Calculated properties

Calculations on gaseous LuI3 (name: lutetium triiodide) with ωB97X-D3(BJ) yield a Lu(center)–I(ligand) distance of 2.707 angstrom and an I-Lu-I bond angle of 120 deg.